{"compound": "tetragonal Co2ScB2", "space_group": "I4/mmm", "method": "r²SCAN", "atomic volume [Å^3/atom]": 10.1}
{"compound": "tetragonal GaMn2SrGe", "space_group": "I4mm", "method": "r²SCAN", "atomic volume [Å^3/atom]": 20.6}